Simulation summary

DFT-r2SCAN predicts that Co2Pt3Cu [P4/mmm] has a volume of 13.4 Å³/atom.
LAK predicts that Bi4Te3O4 [Amm2] (remark: doubtful: it includes the strain energy of another functional's geometry) has a formation energy of -0.73 eV/atom.
DFT-r2SCAN predicts that ZrTaSn2S8 [C2/m] (remark: without LO-TO splitting) has a highest zone-center phonon frequency of 354 cm-1.
MACE-MPA-0 (machine-learned potential) gives ZrVNi2Ge4 [P4mm] a formation energy of -0.36 eV/atom.
DFT-PBEsol predicts that Y3ZrN4 [Cmmm, No. 65] has a density of states within about 0.2 eV of the Fermi level of 0.145 states/eV per atom.
PBE0 predicts that CdHg2S3 [Cc, No. 9] has a calculated band gap of 1.55 eV.
DFT (LDA) predicts that Cu2GeCl6 [R-3, No. 148] has a calculated smallest direct gap of 0.610 eV.
DFT-PBEsol gives BeZnTe2 [R3m, No. 160] (+1.2% biaxial strain parallel to (0001)) a calculated smallest direct gap of 1.944 eV.